DFT (r2SCAN) run on Sr4PtO6 in No. 167 finished: electron Frohlich coupling = 5.56, mean longitudinal polar phonon = 47 meV